trigonal RbLiGeF6 (P312) by evGW@r²SCAN → calculated minimum direct energy gap 12.65 eV
cubic TaRu2Ge (Fm-3m) by HSE06 → calculated electronic band gap 0.00 eV
monoclinic MgZn2SeTeS (Cm) by HSE06 (remark: doubtful) → m_h* (harmonic average over directions) 0.388 mₑ
rhombohedral In3Ga2P2Sb3 (R3m), ε_[0001] = +0.5%, uniaxial by r2SCAN → volume 29.0 Å³/atom